First-principles data

When PdSe$_2$ (space group P6$_3$/mmc) is calculated with r2SCAN+D3(BJ), the density is 7.026 g/cm³, the mean distance to the nearest neighbour is 2.542 Å, the lattice constant a is 3.637 Å, the lattice constant c is 10.91 Å and the shortest distance from Pd to another atom is 2.542 Å. When PdSe2 (distorted pyrite-type orthorhombic, Pbca) is measured, the density is 6.77 g/cm³. When half-Heusler NiMnSb (under biaxial strain of +1.5% in the (001) plane) is calculated with PBEsol, the density is 7.811 g/cm³, the mean distance to the nearest neighbour is 2.533 Å, the shortest distance from Ni to its first shell of neighbours is 2.533 Å, the longest distance from Ni to its first shell of neighbours is 2.533 Å and the strain normal to the (001) plane is -1.411 %. Experiment gives unstrained NiMnSb (C1_b half-Heusler, F-43m) a density of 7530 kg/m³. We ran r2SCAN on Sc$_2$Se$_3$ (space group Immm) and found that its density is 3.314 g/cm³, its mean distance to the nearest neighbour is 2.526 Å, its lattice constant a is 4.028 Å, its lattice constant b is 6.930 Å, its lattice constant c is 11.73 Å and its mean distance from the Sc site to its 6 nearest neighbours is 2.884 Å. Measurements on Sc2Se3 (Sc2S3 type, orthorhombic, Fddd) find a density of 4.55 g/cm³ (298 K). We ran r2SCAN+D3(BJ) on VPt$_2$S$_2$Se$_4$ (space group P3m1) (collinear AFM, moments changing sign from one (10$\bar{1}$0) plane to the next) and found that its density is 7.570 g/cm³ and its mean distance to the nearest neighbour is 2.464 Å. When TiWCSi (space group R3m) is calculated with r2SCAN, the density is 8.638 g/cm³, the mean distance to the nearest neighbour is 2.244 Å, the lattice constant a is 3.074 Å, the lattice constant c is 19.16 Å and the mean distance from the Ti site to its 3 nearest neighbours is 2.099 Å. When Ge$_4$SeS$_3$ (space group Pm) (Pm chemical order, 33% hetero-pairs) is calculated with r2SCAN+rVV10, the density is 3.982 g/cm³ and the mean distance to the nearest neighbour is 2.428 Å. We ran r2SCAN on HfTiIr$_4$Zn$_2$ (space group I$\bar{4}$m2) and found that its density is 15.76 g/cm³, its mean distance to the nearest neighbour is 2.659 Å, its lattice constant a is 6.169 Å and its lattice constant c is 12.47 Å. We ran r2SCAN on LaZrNO$_2$ (space group Pmma) and found that its density is 6.349 g/cm³, its mean distance to the nearest neighbour is 2.157 Å, its lattice constant a is 5.995 Å, its lattice constant b is 3.989 Å, its lattice constant c is 6.041 Å and its mean distance from the Zr site to its 6 nearest neighbours is 2.105 Å. When Ca$_3$Zn$_2$CdS$_3$Se$_3$ (space group Cm) is calculated with HSE06, the density is 3.636 g/cm³, the mean distance to the nearest neighbour is 2.517 Å, the lattice constant a is 14.68 Å, the lattice constant b is 4.319 Å, the lattice constant c is 10.08 Å and the β of the conventional cell is 95.45 °. When Mn4Ni5 (space group I4/mmm) is calculated with r2SCAN (remark: not the ground state), the density is 7.753 g/cm³, the mean distance to the nearest neighbour is 2.442 Å, the lattice constant a is 7.722 Å, the lattice constant c is 3.687 Å and the mean distance from the Mn site to its 12 nearest neighbours is 2.638 Å. When Na$_4$SeO$_5$ (space group I4) is calculated with HSE06, the density is 3.349 g/cm³, the mean distance to the nearest neighbour is 1.957 Å, the lattice constant a is 7.131 Å, the lattice constant c is 4.895 Å and the mean distance from the Se site to its 5 nearest neighbours is 1.750 Å. When AgAuI4 (space group C2/m) is calculated with r2SCAN+D3(BJ), the density is 5.927 g/cm³, the mean distance to the nearest neighbour is 2.697 Å, the lattice constant a is 8.407 Å, the lattice constant b is 7.656 Å, the lattice constant c is 8.140 Å and the β of the conventional cell is 119.7 °. We ran r2SCAN on Ti$_2$V$_2$Si$_4$As$_3$P (space group I4mm) and found that its density is 5.320 g/cm³, its mean distance to the nearest neighbour is 2.529 Å, its lattice constant a is 4.812 Å, its lattice constant c is 15.25 Å and its mean distance from the Ti site to its 9 nearest neighbours is 2.644 Å. When Y6Rh2Al5GaGe4 (space group Amm2) is calculated with r2SCAN, the density is 5.801 g/cm³, the mean distance to the nearest neighbour is 2.738 Å, the lattice constant a is 8.451 Å, the lattice constant b is 12.01 Å, the lattice constant c is 6.961 Å and the mean distance from the Ga site to its 12 nearest neighbours is 2.994 Å. We ran r2SCAN on TiOF (space group P41212) and found that its density is 4.002 g/cm³, its mean distance to the nearest neighbour is 1.934 Å, its lattice constant a is 4.835 Å, its lattice constant c is 5.884 Å and its mean distance from the Ti site to its 6 nearest neighbours is 2.034 Å. In experiments on TiOF (rutile, P42/mnm), the density is 4.22 g/cm³ (X-ray density, X-ray cell). We ran r2SCAN on PdB$_2$SiO$_6$ (space group R$\bar{3}$) and found that its density is 4.761 g/cm³, its mean distance to the nearest neighbour is 1.505 Å, its lattice constant a is 4.578 Å, its lattice constant c is 14.53 Å and its mean distance from the Pd site to its 6 nearest neighbours is 2.261 Å. When W$_2$V$_2$CN$_3$ (space group Cmmm) is calculated with r2SCAN, the density is 11.31 g/cm³, the mean distance to the nearest neighbour is 2.087 Å, the lattice constant a is 6.038 Å, the lattice constant b is 8.455 Å, the lattice constant c is 3.012 Å and the mean distance from the W site to its 6 nearest neighbours is 2.127 Å. When SbOCl (space group P4/nmm) is calculated with PBEsol, the density is 5.440 g/cm³, the mean distance to the nearest neighbour is 2.481 Å, the lattice constant a is 3.748 Å, the lattice constant c is 7.526 Å and the mean distance from the Sb site to its 4 nearest neighbours is 2.241 Å. When SbOCl (P21/c) is measured, the density is 4.31 g/cm³ (directly measured density). When NaTaSe$_3$ (space group Pnma) (pressurized to 3 GPa) is calculated with PBEsol, the density is 6.411 g/cm³, the mean distance to the nearest neighbour is 2.535 Å and the mean distance from the Se site to its first shell of neighbours is 2.710 Å. When InBiTe$_2$ (space group C2/c) is calculated with r2SCAN, the density is 6.910 g/cm³, the mean distance to the nearest neighbour is 2.943 Å, the lattice constant a is 19.10 Å, the lattice constant b is 4.125 Å, the lattice constant c is 7.287 Å and the β of the conventional cell is 104.2 °. When LaAuIn5 (space group P4/mmm) is calculated with r2SCAN, the density is 8.423 g/cm³, the mean distance to the nearest neighbour is 3.003 Å, the lattice constant a is 4.848 Å, the lattice constant c is 7.631 Å and the mean distance from the Au site to its 8 nearest neighbours is 2.877 Å. We ran r2SCAN on SnC (space group R3m) and found that its density is 6.747 g/cm³, its mean distance to the nearest neighbour is 2.185 Å, its lattice constant a is 3.569 Å, its lattice constant c is 78.75 Å and its mean distance from the Sn site to its 4 nearest neighbours is 2.186 Å. We ran r2SCAN on CoV$_3$P$_4$ (space group Pm) and found that its density is 5.406 g/cm³, its mean distance to the nearest neighbour is 2.311 Å, its lattice constant a is 5.337 Å, its lattice constant b is 3.208 Å, its lattice constant c is 6.022 Å and its β of the conventional cell is 90.59 °. We ran r2SCAN on cubic SrHfO3 (space group Pm-3m) and found that its density is 7.536 g/cm³, its mean distance to the nearest neighbour is 2.223 Å, its lattice constant a is 4.106 Å and its mean distance from the Hf site to its 6 nearest neighbours is 2.053 Å. Experimentally, SrHfO3 (Pm-3m) has a = 4.08 Å (perovskite, cubic perovskite cell). Experimentally, SrHfO3 (perovskite) has a density of 7.74 g/cm³ (from unit-cell volume).